DFT results

According to transition-state theory on optB88-vdW//r2SCAN+rVV10, the reaction O-H* + MoCl5 → O-MoCl4* + HCl at a full inhibitor layer of butyl(dimethylamino)dimethylsilane (bound by SiMe2(nBu)(NMe2) + H* → SiC6H15* + C2H7N; 2.1 per nm²) on amorphous SiO$_{2}$ surface bearing 4.1 OH groups per nm² (lateral cell area 1.45 nm², under 10 Pa of gas) (remark: not checked against measurements; from a constrained structure, not a true saddle; one patch of a glass that a learned potential made; the slab has a lower form; with estimated vibrations) has an Arrhenius activation energy of the surface reaction starting from the adsorbed state at 400 °C of 1.19 eV, a decadic logarithm of the rate coefficient in s⁻¹ for reaction out of the adsorbed state at 400 °C of 3.3, a decadic logarithm of the reverse reaction rate constant, k in s⁻¹, at 400 °C of 11.1 and a log10 of the reaction probability at 400 °C of -7.8. According to transition-state theory on HSE06-D3(BJ)//r2SCAN+rVV10, the reaction pyridine → C5H5N(H)* (in which the surface's O-H bond parts, with what it took from the surface in brackets) on amorphous Ta$_{2}$O$_{5}$ surface bearing 4.7 OH groups per nm² (lateral cell area 1.27 nm², under 10 Pa of gas) (remark: r2SCAN+rVV10 missed its lab check on sticking probabilities; from a constrained structure, not a true saddle; one patch of a glass that a learned potential made; the slab has a lower form; with estimated vibrations) has an Arrhenius activation energy of the surface reaction starting from the adsorbed state at 250 °C of 0.28 eV, a decadic logarithm of the rate coefficient in s⁻¹ for reaction out of the adsorbed state at 250 °C of 9.7 and a log10 of the forward rate per site in s⁻¹ at 250 °C, ignoring the reverse reaction of 4.4. At the transition-state theory on rev-vdW-DF2//r2SCAN+rVV10 level, the reaction O-H* + HfCp(OMe)3 → O-Hf(C5H5)(OMe)2* + MeOH (HfCp(OMe)3 = (cyclopentadienyl)trimethoxohafnium) at a full inhibitor layer of bis(dimethylamino)dimethylsilane (bound by SiMe2(NMe2)2 + H* → SiC4H12N* + C2H7N; 1.7 per nm²), less one molecule per cell, on amorphous HfO2 with 6.7 OH per nm² (1.19 nm² cell, gas at 10 Pa) (remark: not checked against measurements; one patch of a glass that a learned potential made; with estimated vibrations) shows an Arrhenius activation energy of the surface reaction starting from the adsorbed state at 250 °C of 0.42 eV, a decadic logarithm of the rate coefficient in s⁻¹ for reaction out of the adsorbed state at 250 °C of 9.0, a decadic logarithm of the reverse reaction rate constant, k in s⁻¹, at 250 °C of 13.0 and a log10 of the reaction probability at 250 °C of -0.8. At the transition-state theory on ωB97M-V//r2SCAN+rVV10 level, the reaction Cl* + SiMe3(NMe2) → NMe2* + SiMe3Cl (SiMe3(NMe2) = (dimethylamino)trimethylsilane) on β-phase Si$_{3}$N$_{4}$ (0001) facet with areal densities [Cl] = 6.0 nm⁻² and [NH] = 6.0 nm⁻² (lateral cell area 1.50 nm², under 10 Pa of gas) (remark: r2SCAN+rVV10 missed its lab check on sticking probabilities; the saddle covers only part of the step) shows an Arrhenius activation energy of the surface reaction starting from the adsorbed state at 250 °C of 3.78 eV, a decadic logarithm of the rate coefficient in s⁻¹ for reaction out of the adsorbed state at 250 °C of -28.5, a decadic logarithm of the reverse reaction rate constant, k in s⁻¹, at 250 °C of -29.0 and a log10 of the reaction probability at 250 °C of -41.4. At the transition-state theory on optB88-vdW//r2SCAN+rVV10 level, the reaction Et2S → C4H9S* + H* (by C-H scission; Et2S = diethyl sulfide) on pristine W(110) (lateral cell area 1.13 nm², under 10 Pa of gas) (remark: r2SCAN+rVV10 missed its lab check on sticking probabilities) shows an Arrhenius activation energy of the surface reaction starting from the adsorbed state at 250 °C of 0.59 eV, a decadic logarithm of the rate coefficient in s⁻¹ for reaction out of the adsorbed state at 250 °C of 6.4, a decadic logarithm of the reverse reaction rate constant, k in s⁻¹, at 250 °C of 1.9 and a log10 of the reaction probability at 250 °C of 0.0. According to transition-state theory on r2SCAN+rVV10, the reaction [C4H9S]* + MoCl5 → Cl* + [C4H9S]MoCl4 at a full inhibitor layer of butanethiol (bound by BuSH + OH* → C4H9S* + H2O; 2.7 per nm²), less one molecule per cell, on amorphous TiO2 with 4.1 OH per nm² (1.46 nm² cell, gas at 10 Pa) (remark: not checked against measurements; from a constrained structure, not a true saddle; one patch of a glass that a learned potential made; the products lie above the transition state; with estimated vibrations) has an Arrhenius activation energy of the surface reaction starting from the adsorbed state at 400 °C of 0.42 eV, a log10 A (s⁻¹), reaction from the adsorbed state, 400 °C of 13.2, a decadic logarithm of the rate coefficient in s⁻¹ for reaction out of the adsorbed state at 400 °C of 10.1 and a log10 of the reaction probability at 400 °C of 0.0. According to transition-state theory on optB88-vdW//r2SCAN+rVV10, the reaction Hacac → acac* + H* (by O-H scission, with the H going to the surface's N; Hacac = acetylacetone (enol)) on bare TiN(100) slab (lateral cell area 1.16 nm², under 10 Pa of gas) (remark: r2SCAN+rVV10 missed its lab check on sticking probabilities; a structure isn't fully relaxed) has an Arrhenius activation energy of the surface reaction starting from the adsorbed state at 250 °C of 0.76 eV, a decadic logarithm of the rate coefficient in s⁻¹ for reaction out of the adsorbed state at 250 °C of 7.1, a decadic logarithm of the reverse reaction rate constant, k in s⁻¹, at 250 °C of 10.4 and a log10 of the forward rate per site in s⁻¹ at 250 °C, ignoring the reverse reaction of 4.4. According to transition-state theory on optB88-vdW//r2SCAN+rVV10, the reaction MoO2Cl2 → MoO2Cl* + Cl* on Ru(0001), with a full layer of H in fcc hollows (1.01 nm² cell, gas at 10 Pa) (remark: r2SCAN+rVV10 missed its lab check on sticking probabilities; a lower path may exist; another reaction may be faster) has an Arrhenius activation energy of the surface reaction starting from the adsorbed state at 250 °C of 1.06 eV, a decadic logarithm of the rate coefficient in s⁻¹ for reaction out of the adsorbed state at 250 °C of 1.9, a decadic logarithm of the reverse reaction rate constant, k in s⁻¹, at 250 °C of 6.3 and a log10 of the forward rate per site in s⁻¹ at 250 °C, ignoring the reverse reaction of -6.4. At the transition-state theory on r2SCAN+rVV10 level, the reaction O-H* + HfCl4 → O-HfCl3* + HCl at a full inhibitor layer of acetic acid (bound by AcOH + OH* → C2H3O2* + H2O; 4.1 per nm²), less one molecule per cell, on amorphous MoO3 with 4.1 OH per nm² (a model of molybdenum's native oxide) (1.46 nm² cell, gas at 10 Pa) (remark: not checked against measurements; a structure isn't fully relaxed; from a constrained structure, not a true saddle; one patch of a glass that a learned potential made; the reference layer relaxed to a lower form; the true top may be higher; with estimated vibrations) shows an Arrhenius activation energy of the surface reaction starting from the adsorbed state at 250 °C of 0.41 eV, a log10 A (s⁻¹), reaction from the adsorbed state, 250 °C of 13.1, a decadic logarithm of the rate coefficient in s⁻¹ for reaction out of the adsorbed state at 250 °C of 9.2 and a log10 of the reaction probability at 250 °C of 0.0. According to transition-state theory on optB88-vdW//r2SCAN+rVV10, the reaction O-H* + HfCl4 → O-HfCl3* + HCl at a full inhibitor layer of ethanol (bound by EtOH + OH* → C2H5O* + H2O; 4.5 per nm²), less one molecule per cell, on monoclinic ZrO$_{2}$($\bar{1}$11), hydroxylated (4.5 bridging OH per nm²) (lateral cell area 1.33 nm², under 10 Pa of gas) (remark: not checked against measurements; from a constrained structure, not a true saddle; the true top may be higher; with estimated vibrations) has an Arrhenius activation energy of the surface reaction starting from the adsorbed state at 250 °C of 0.66 eV, a decadic logarithm of the rate coefficient in s⁻¹ for reaction out of the adsorbed state at 250 °C of 6.8 and a log10 of the reaction probability at 250 °C of 0.0. According to transition-state theory on optB88-vdW//r2SCAN+rVV10, the reaction [C4H9S]* + HfCl4 → Cl* + [C4H9S]HfCl3 at a full inhibitor layer of butanethiol (bound by BuSH → C4H9S* + ½ H2; 6.1 per nm²), less one molecule per cell, on pristine Cu(111) (lateral cell area 1.48 nm², under 10 Pa of gas) (remark: not checked against measurements; from a constrained structure, not a true saddle; the products lie above the transition state; the top may be a constrained point on the way into the layer; with estimated vibrations) has an Arrhenius activation energy of the surface reaction starting from the adsorbed state at 250 °C of 1.05 eV, a decadic logarithm of the rate coefficient in s⁻¹ for reaction out of the adsorbed state at 250 °C of 2.0 and a log10 of the reaction probability at 250 °C of -8.9. According to transition-state theory on r2SCAN+rVV10, the reaction [C6H6N]* + MoOCl4 → Cl* + [C6H6N]MoOCl3 at a full inhibitor layer of aniline (bound by aniline + OH* → C6H6N* + H2O; 4.5 per nm²), less one molecule per cell, on amorphous Al$_{2}$O$_{3}$ surface bearing 7.2 OH groups per nm² (lateral cell area 1.11 nm², under 10 Pa of gas) (remark: not checked against measurements; from a constrained structure, not a true saddle; one patch of a glass that a learned potential made; the slab has a lower form; with estimated vibrations) has an Arrhenius activation energy of the surface reaction starting from the adsorbed state at 400 °C of 0.76 eV, a log10 A (s⁻¹), reaction from the adsorbed state, 400 °C of 13.2, a decadic logarithm of the rate coefficient in s⁻¹ for reaction out of the adsorbed state at 400 °C of 7.5 and a log10 of the reaction probability at 400 °C of -1.0.